amorphous form of InGaZnO4, Ga atom (bonded to 5 O; 3.54 Å from the defect) at an O vacancy holding one H (charge -1; as H on metal; the missing O was bonded to 2 In, 1 Ga and 1 Zn; nearest metals In at 2.1 Å, Ga at 2.1 Å, Zn at 2.2 Å, In at 2.3 Å and Zn at 3.3 Å) / r2SCAN meta-GGA (remark: not checked against measurements; a learned potential made the glass; it may ionize in a larger cell; metals trap two of the electrons, and in HSE06 such forms are almost never as stable as charge +1; without the cell's charged background, about 0.2 eV higher per unit of positive charge; with the core hole its sign may differ) / initial-state chemical shift of the Ga 1s binding energy from its mean in the defect-free film -0.34 eV / Ga 1s binding energy shift in the initial-state approximation, relative to the same atom without the defect -0.01 eV
amorphous Ga-Zn-O with Ga:Zn = 5:1, Ga atom (bonded to 5 O; 3.97 Å from the defect) at an O vacancy (charge 0; the missing O was bonded to 2 Ga and 2 Zn; nearest metals Ga at 1.5 Å, Ga at 1.7 Å, Zn at 2.5 Å, Zn at 2.6 Å and Ga at 3.3 Å) / r2SCAN meta-GGA (remark: not checked against measurements; a learned potential made the glass; with the core hole its sign may differ) / initial-state chemical shift of the Ga 1s binding energy from its mean in the defect-free film -0.04 eV / Ga 1s binding energy shift in the initial-state approximation, relative to the same atom without the defect -0.06 eV
amorphous form of Ga2O3, Ga atom (bonded to 5 O; 3.49 Å from the defect) at an O vacancy (charge 0; the missing O was bonded to 3 Ga; nearest metals Ga at 1.5 Å, Ga at 1.7 Å, Ga at 2.2 Å, Ga at 3.3 Å and Ga at 3.5 Å) / r2SCAN meta-GGA (remark: not checked against measurements; a learned potential made the glass; with the core hole its sign may differ) / initial-state chemical shift of the Ga 1s binding energy from its mean in the defect-free film 0.53 eV / Ga 1s binding energy shift in the initial-state approximation, relative to the same atom without the defect 0.05 eV
amorphous In-Ga-Zn oxide (In:Ga:Zn = 1:3:2), Ga atom (neighbours O at 1.88, 1.89 and 1.90 Å; H at 1.54 Å; nearest metal Ga at 3.01 Å; 1.54 Å from the defect) at an O vacancy holding two H (charge 0; as two H on metals; the missing O was bonded to 1 In, 1 Ga and 2 Zn; nearest metals Zn at 1.7 Å, Ga at 1.9 Å, Zn at 2.3 Å, In at 2.4 Å and Zn at 3.5 Å) / r2SCAN meta-GGA (remark: not checked against measurements; a learned potential made the glass; with the core hole its sign may differ) / initial-state chemical shift of the Ga 1s binding energy from its mean in the defect-free film 0.73 eV / Ga 1s binding energy shift in the initial-state approximation, relative to the same atom without the defect 0.15 eV
amorphous In-Ga-Zn oxide (In:Ga:Zn = 1:2:1), Ga atom (bonded to 4 O; 3.96 Å from the defect) at an O vacancy holding one H (charge +1; as H on metal; the missing O was bonded to 1 Ga and 3 Zn; nearest metals Zn at 1.7 Å, Zn at 1.9 Å, Zn at 2.1 Å, Ga at 2.7 Å and In at 3.5 Å) / r2SCAN meta-GGA (remark: not checked against measurements; a learned potential made the glass; without the cell's charged background, about 0.2 eV higher per unit of positive charge; with the core hole its sign may differ) / initial-state chemical shift of the Ga 1s binding energy from its mean in the defect-free film -0.13 eV / Ga 1s binding energy shift in the initial-state approximation, relative to the same atom without the defect -0.10 eV
amorphous In-Ga-Zn oxide (In:Ga:Zn = 3:2:1), Ga atom (bonded to 4 O; 3.75 Å from the defect) at an O vacancy (charge +2; the missing O was bonded to 2 In, 1 Ga and 1 Zn; nearest metals Zn at 2.5 Å, In at 2.8 Å, Ga at 2.8 Å, In at 3.3 Å and In at 3.5 Å) / r2SCAN meta-GGA (remark: not checked against measurements; a learned potential made the glass; includes a lasting rearrangement of the glass; without the cell's charged background, about 0.2 eV higher per unit of positive charge; with the core hole its sign may differ) / initial-state chemical shift of the Ga 1s binding energy from its mean in the defect-free film 0.04 eV / Ga 1s binding energy shift in the initial-state approximation, relative to the same atom without the defect 0.15 eV
amorphous Ga-Zn-O with Ga:Zn = 2:1, Ga atom (with a share of the trapped electrons; neighbours O at 1.89, 1.95, 2.00 and 2.02 Å; nearest metal Ga at 2.57 Å; 1.74 Å from the defect) at an O vacancy (charge 0; the missing O was bonded to 3 Ga; nearest metals Ga at 1.6 Å, Ga at 1.7 Å, Ga at 2.4 Å, Ga at 2.8 Å and Zn at 3.1 Å) / r2SCAN meta-GGA (remark: not checked against measurements; a learned potential made the glass; includes a lasting rearrangement of the glass; with the core hole its sign may differ) / initial-state chemical shift of the Ga 1s binding energy from its mean in the defect-free film -0.61 eV / Ga 1s binding energy shift in the initial-state approximation, relative to the same atom without the defect -0.19 eV
amorphous In-Ga-O with In:Ga = 2:1, Ga atom (bonded to 4 O; 3.17 Å from the defect) at an O vacancy holding one H (charge -1; as H on metal; the missing O was bonded to 2 In and 1 Ga; nearest metals In at 1.8 Å, In at 2.2 Å, Ga at 2.9 Å, Ga at 3.2 Å and Ga at 3.2 Å) / r2SCAN meta-GGA (remark: not checked against measurements; a learned potential made the glass; it may ionize in a larger cell; metals trap two of the electrons, and in HSE06 such forms are almost never as stable as charge +1; without the cell's charged background, about 0.2 eV higher per unit of positive charge; with the core hole its sign may differ) / initial-state chemical shift of the Ga 1s binding energy from its mean in the defect-free film 0.12 eV / Ga 1s binding energy shift in the initial-state approximation, relative to the same atom without the defect 0.12 eV
amorphous In-Ga-Zn oxide (In:Ga:Zn = 1:4:1), Ga atom (bonded to 5 O; to 6 O without the defect; 2.27 Å from the defect) at an O vacancy (charge +2; the missing O was bonded to 1 In and 2 Ga; nearest metals Ga at 2.1 Å, Ga at 2.3 Å, Ga at 2.5 Å, In at 2.9 Å and Ga at 2.9 Å) / r2SCAN meta-GGA (remark: not checked against measurements; a learned potential made the glass; without the cell's charged background, about 0.2 eV higher per unit of positive charge; with the core hole its sign may differ) / initial-state chemical shift of the Ga 1s binding energy from its mean in the defect-free film -0.02 eV / Ga 1s binding energy shift in the initial-state approximation, relative to the same atom without the defect 0.48 eV
amorphous oxide with a metal composition of In:Ga:Zn = 4:1:1, Ga atom (with a share of the trapped electrons; neighbours O at 1.85, 1.87 and 1.90 Å; nearest metal In at 2.79 Å; 1.66 Å from the defect) at an O vacancy holding one H (charge -1; as H on metal; the missing O was bonded to 4 In; nearest metals Ga at 1.7 Å, In at 1.7 Å, In at 1.8 Å, In at 3.2 Å and Zn at 3.6 Å) / r2SCAN meta-GGA (remark: not checked against measurements; a learned potential made the glass; it may ionize in a larger cell; metals trap two of the electrons, and in HSE06 such forms are almost never as stable as charge +1; without the cell's charged background, about 0.2 eV higher per unit of positive charge; with the core hole its sign may differ) / initial-state chemical shift of the Ga 1s binding energy from its mean in the defect-free film 0.08 eV / Ga 1s binding energy shift in the initial-state approximation, relative to the same atom without the defect 0.39 eV
amorphous oxide with a metal composition of In:Ga:Zn = 5:1:3, Ga atom (bonded to 4 O; 3.06 Å from the defect) at interstitial H (charge -1; as H on metal; nearest metals Zn at 1.7 Å, Ga at 1.7 Å, Zn at 2.8 Å, Zn at 2.9 Å and Ga at 3.1 Å) / r2SCAN meta-GGA (remark: not checked against measurements; a learned potential made the glass; usually not the lowest form at this charge; includes a lasting rearrangement of the glass; without the cell's charged background, about 0.2 eV higher per unit of positive charge; with the core hole its sign may differ) / initial-state chemical shift of the Ga 1s binding energy from its mean in the defect-free film -0.04 eV / Ga 1s binding energy shift in the initial-state approximation, relative to the same atom without the defect 0.07 eV
amorphous oxide with a metal composition of In:Ga:Zn = 1:1:2, Ga atom (bonded to 4 O; 2.56 Å from the defect) at interstitial H (charge -1; as a hydroxyl; nearest metals Zn at 2.3 Å, Zn at 2.4 Å, In at 2.5 Å, Ga at 2.6 Å and Ga at 2.8 Å) / r2SCAN meta-GGA (remark: not checked against measurements; a learned potential made the glass; it may ionize in a larger cell; metals trap two of the electrons, and in HSE06 such forms are almost never as stable as charge +1; without the cell's charged background, about 0.2 eV higher per unit of positive charge; with the core hole its sign may differ) / initial-state chemical shift of the Ga 1s binding energy from its mean in the defect-free film -0.05 eV / Ga 1s binding energy shift in the initial-state approximation, relative to the same atom without the defect -0.36 eV
amorphous In-Ga-O with In:Ga = 1:5, Ga atom (bonded to 4 O; 3.97 Å from the defect) at an O vacancy (charge +2; the missing O was bonded to 1 In and 3 Ga; nearest metals In at 2.0 Å, Ga at 2.2 Å, Ga at 2.4 Å, Ga at 2.8 Å and Ga at 3.3 Å) / r2SCAN meta-GGA (remark: not checked against measurements; a learned potential made the glass; includes a lasting rearrangement of the glass; without the cell's charged background, about 0.2 eV higher per unit of positive charge; with the core hole its sign may differ) / initial-state chemical shift of the Ga 1s binding energy from its mean in the defect-free film 0.22 eV / Ga 1s binding energy shift in the initial-state approximation, relative to the same atom without the defect 0.05 eV
amorphous oxide with a metal composition of In:Ga:Zn = 2:1:2, Ga atom (bonded to 5 O; 3.28 Å from the defect) at an O vacancy (charge +2; the missing O was bonded to 1 In and 2 Ga; nearest metals Ga at 2.6 Å, In at 2.7 Å, Ga at 2.8 Å, Zn at 3.3 Å and Ga at 3.3 Å) / r2SCAN meta-GGA (remark: not checked against measurements; a learned potential made the glass; without the cell's charged background, about 0.2 eV higher per unit of positive charge; with the core hole its sign may differ) / initial-state chemical shift of the Ga 1s binding energy from its mean in the defect-free film -0.23 eV / Ga 1s binding energy shift in the initial-state approximation, relative to the same atom without the defect 0.09 eV
amorphous oxide with a metal composition of In:Ga:Zn = 4:2:3, Ga atom (bonded to 4 O; 3.25 Å from the defect) at an O vacancy (charge 0; the missing O was bonded to 1 In, 1 Ga and 2 Zn; nearest metals Ga at 1.7 Å, Zn at 1.9 Å, Zn at 2.0 Å, In at 2.9 Å and Ga at 3.2 Å) / r2SCAN meta-GGA (remark: not checked against measurements; a learned potential made the glass; with the core hole its sign may differ) / initial-state chemical shift of the Ga 1s binding energy from its mean in the defect-free film 0.26 eV / Ga 1s binding energy shift in the initial-state approximation, relative to the same atom without the defect 0.00 eV
amorphous oxide with a metal composition of In:Ga:Zn = 2:1:1, Ga atom (bonded to 4 O; 3.94 Å from the defect) at an O vacancy holding one H (charge +1; as H on metal; the missing O was bonded to 3 In and 1 Ga; nearest metals In at 2.0 Å, Ga at 2.0 Å, In at 2.7 Å, In at 3.3 Å and Ga at 3.6 Å) / r2SCAN meta-GGA (remark: not checked against measurements; a learned potential made the glass; without the cell's charged background, about 0.2 eV higher per unit of positive charge; with the core hole its sign may differ) / initial-state chemical shift of the Ga 1s binding energy from its mean in the defect-free film -0.21 eV / Ga 1s binding energy shift in the initial-state approximation, relative to the same atom without the defect -0.12 eV
amorphous oxide with a metal composition of In:Ga:Zn = 3:1:2, Ga atom (bonded to 5 O; to 4 O without the defect; 3.03 Å from the defect) at an O vacancy holding two H (charge 0; as two H on metals; the missing O was bonded to 2 In, 1 Ga and 1 Zn; nearest metals In at 2.1 Å, In at 2.1 Å, Ga at 2.3 Å, Zn at 2.8 Å and Ga at 3.3 Å) / r2SCAN meta-GGA (remark: not checked against measurements; a learned potential made the glass; includes a lasting rearrangement of the glass; with the core hole its sign may differ) / initial-state chemical shift of the Ga 1s binding energy from its mean in the defect-free film 0.35 eV / Ga 1s binding energy shift in the initial-state approximation, relative to the same atom without the defect -0.01 eV
amorphous oxide with a metal composition of In:Ga:Zn = 5:1:6, Ga atom (neighbours O at 1.79, 1.84, 1.85 and 1.90 Å; nearest metal Zn at 2.79 Å), defect-free quenched configuration #2 / r2SCAN meta-GGA (remark: not checked against measurements; a learned potential made the glass) / initial-state chemical shift of the Ga 1s binding energy from its mean in the defect-free film -0.17 eV